Task: estimate the r2SCAN+rVV10 result for amorphous N36C35Si29 at 2.783 g/cm³ (remark: a learned potential made the glass; this method failed its lab check; its conductivities tend to be low).
Answer: Allen-Feldman thermal conductivity at 300 K 1.34 W/(m·K) and thermal diffusivity coefficient at 300 K 0.661 mm²/s

Q: What does r2SCAN+rVV10 give for amorphous SiC (atomic ratio Si:C = 40:60, 2.815 g/cc) (remark: a learned potential made the glass; this method failed its lab check; its conductivities tend to be low)?
A: The Allen-Feldman thermal conductivity at 300 K is 1.36 W/(m·K) and the thermal diffusivity coefficient at 300 K is 0.636 mm²/s.

Task: estimate the r2SCAN+rVV10 result for amorphous silicon magnesium oxynitride (Mg/(Si+Mg) = 0.13, N/(N+O) = 0.58) (remark: a learned potential made the glass; this method failed its lab check; its conductivities tend to be low).
Answer: Allen-Feldman thermal conductivity at 300 K 1.19 W/(m·K) and thermal diffusivity coefficient at 300 K 0.590 mm²/s

Q: What does r2SCAN+rVV10 give for amorphous Sn0.62In0.21Ga0.17Ox (remark: a learned potential made the glass; this method failed its lab check; its conductivities tend to be low)?
A: The Allen-Feldman thermal conductivity at 300 K is 0.837 W/(m·K) and the thermal diffusivity coefficient at 300 K is 0.334 mm²/s.

Q: What does r2SCAN+rVV10 give for amorphous In0.08Te0.2Se0.72 (remark: a learned potential made the glass; this method failed its lab check; its conductivities tend to be low)?
A: The Allen-Feldman thermal conductivity at 300 K is 0.139 W/(m·K) and the thermal diffusivity coefficient at 300 K is 0.109 mm²/s.

Q: What does r2SCAN+rVV10 give for amorphous Nb0.58Si0.35Ti0.07O2.29 (remark: a learned potential made the glass; this method failed its lab check; its conductivities tend to be low)?
A: The Allen-Feldman thermal conductivity at 300 K is 0.718 W/(m·K) and the thermal diffusivity coefficient at 300 K is 0.380 mm²/s.

Task: estimate the r2SCAN+rVV10 result for amorphous Hf0.38Zr0.24Ta0.21Nb0.17O2.19 (remark: a learned potential made the glass; this method failed its lab check; its conductivities tend to be low).
Answer: Allen-Feldman thermal conductivity at 300 K 0.825 W/(m·K) and thermal diffusivity coefficient at 300 K 0.339 mm²/s

Q: What does r2SCAN+rVV10 give for amorphous O-La (40 at.% La, balance O) (remark: a learned potential made the glass; this method failed its lab check; its conductivities tend to be low)?
A: The Allen-Feldman thermal conductivity at 300 K is 0.732 W/(m·K) and the thermal diffusivity coefficient at 300 K is 0.357 mm²/s.

Task: estimate the r2SCAN+rVV10 result for amorphous Ge0.05Te0.79Se0.16 (remark: a learned potential made the glass; this method failed its lab check; its conductivities tend to be low).
Answer: Allen-Feldman thermal conductivity at 300 K 0.134 W/(m·K) and thermal diffusivity coefficient at 300 K 0.118 mm²/s

Q: What does r2SCAN+rVV10 give for amorphous Sn0.39In0.24Ga0.21Zn0.16O1.62 (remark: a learned potential made the glass; this method failed its lab check; its conductivities tend to be low)?
A: The Allen-Feldman thermal conductivity at 300 K is 0.799 W/(m·K) and the thermal diffusivity coefficient at 300 K is 0.318 mm²/s.

Q: What does r2SCAN+rVV10 give for amorphous Zr50Bi25Ti25 oxide (remark: a learned potential made the glass; this method failed its lab check; its conductivities tend to be low)?
A: The Allen-Feldman thermal conductivity at 300 K is 0.847 W/(m·K) and the thermal diffusivity coefficient at 300 K is 0.348 mm²/s.

Q: What does r2SCAN+rVV10 give for amorphous B0.67Ca0.33O1.34 (remark: a learned potential made the glass; this method failed its lab check; its conductivities tend to be low)?
A: The Allen-Feldman thermal conductivity at 300 K is 0.739 W/(m·K) and the thermal diffusivity coefficient at 300 K is 0.350 mm²/s.

Q: What does r2SCAN+rVV10 give for amorphous Hf0.55Ta0.45O2.23 (remark: a learned potential made the glass; this method failed its lab check; its conductivities tend to be low)?
A: The Allen-Feldman thermal conductivity at 300 K is 0.758 W/(m·K) and the thermal diffusivity coefficient at 300 K is 0.315 mm²/s.

Q: What does r2SCAN+rVV10 give for amorphous Hf0.31Zr0.24Mg0.23Al0.22O1.66 (remark: a learned potential made the glass; this method failed its lab check; its conductivities tend to be low)?
A: The Allen-Feldman thermal conductivity at 300 K is 0.942 W/(m·K) and the thermal diffusivity coefficient at 300 K is 0.371 mm²/s.

Task: estimate the r2SCAN+rVV10 result for amorphous Si0.84Na0.16O1.76 (remark: a learned potential made the glass; this method failed its lab check; its conductivities tend to be low).
Answer: Allen-Feldman thermal conductivity at 300 K 0.908 W/(m·K) and thermal diffusivity coefficient at 300 K 0.527 mm²/s

Q: What does r2SCAN+rVV10 give for amorphous Ge43Si21S36 (remark: a learned potential made the glass; this method failed its lab check; its conductivities tend to be low)?
A: The Allen-Feldman thermal conductivity at 300 K is 0.280 W/(m·K) and the thermal diffusivity coefficient at 300 K is 0.183 mm²/s.

Q: What does r2SCAN+rVV10 give for amorphous Ge0.29As0.22Te0.49 (remark: a learned potential made the glass; this method failed its lab check; its conductivities tend to be low)?
A: The Allen-Feldman thermal conductivity at 300 K is 0.142 W/(m·K) and the thermal diffusivity coefficient at 300 K is 0.111 mm²/s.

Q: What does r2SCAN+rVV10 give for amorphous Nb0.78Si0.15Ti0.07O2.39 (remark: a learned potential made the glass; the cells have voids; this method failed its lab check; its conductivities tend to be low)?
A: The Allen-Feldman thermal conductivity at 300 K is 0.708 W/(m·K) and the thermal diffusivity coefficient at 300 K is 0.370 mm²/s.

Q: What does r2SCAN+rVV10 give for amorphous In0.55Zn0.24Sn0.21Ox (remark: a learned potential made the glass; this method failed its lab check; its conductivities tend to be low)?
A: The Allen-Feldman thermal conductivity at 300 K is 0.782 W/(m·K) and the thermal diffusivity coefficient at 300 K is 0.307 mm²/s.

Task: estimate the r2SCAN+rVV10 result for amorphous As0.14Sb0.25Se0.61 (remark: a learned potential made the glass; this method failed its lab check; its conductivities tend to be low).
Answer: Allen-Feldman thermal conductivity at 300 K 0.162 W/(m·K) and thermal diffusivity coefficient at 300 K 0.122 mm²/s

Q: What does r2SCAN+rVV10 give for amorphous As23Se77 (remark: a learned potential made the glass; this method failed its lab check; its conductivities tend to be low)?
A: The Allen-Feldman thermal conductivity at 300 K is 0.138 W/(m·K) and the thermal diffusivity coefficient at 300 K is 0.105 mm²/s.

Task: estimate the r2SCAN+rVV10 result for amorphous Si0.52La0.25Zr0.23O1.88 (remark: a learned potential made the glass; this method failed its lab check; its conductivities tend to be low).
Answer: Allen-Feldman thermal conductivity at 300 K 0.673 W/(m·K) and thermal diffusivity coefficient at 300 K 0.330 mm²/s

Task: estimate the r2SCAN+rVV10 result for amorphous Hf0.45Zr0.37Sc0.18O1.91 (remark: a learned potential made the glass; this method failed its lab check; its conductivities tend to be low).
Answer: Allen-Feldman thermal conductivity at 300 K 0.945 W/(m·K) and thermal diffusivity coefficient at 300 K 0.361 mm²/s

Q: What does r2SCAN+rVV10 give for amorphous Hf0.78Al0.22O1.89 (remark: a learned potential made the glass; this method failed its lab check; its conductivities tend to be low)?
A: The Allen-Feldman thermal conductivity at 300 K is 0.871 W/(m·K) and the thermal diffusivity coefficient at 300 K is 0.339 mm²/s.